Calculated properties

According to PBE0, Sc3In2Al2N7 [R-3m] ((0001) in-plane biaxial strain of +2%) has a computed min. direct gap of 3.154 eV, a strain energy of 13.63 meV per atom and an average in-plane stress (tensile positive) of 9.821 GPa.

At the DD-RSH-CAM level, MgCd3S4 [R3m] shows a computed bandgap energy of 3.23 eV.